DFT results

Crystal	Symmetry	System	Theory	Remark	Result
WSeTe	-	neutral Se_Te in a sheet, 36 atoms per supercell	hybrid DFT (HSE06)	doubtful	E_vac − E_CBM 3.27 eV
monoclinic La5YO9	Cm, monoclinic	F_O (site 1 of 9), sublattice concentration 1/18	DFT (PBEsol)	-	total spin magnetic moment of the cell 1 μB; maximum local spin moment 0.034 μB
Ni3Sn	P63/mmc	Al substituting for Sn, 1 in 6	DFT (r2SCAN)	-	DOS near E_F (about ±0.4 eV) 0.733 states/eV per atom
SnGe3	P3m1	neutral Sn-on-Ge antisite (site 5 of 6), 32-atom cell	DFT (r2SCAN)	-	average displacement of first-nearest-neighbor atoms away from the defect site 0.109 angstrom; largest displacement magnitude among host-lattice atoms 0.132 angstrom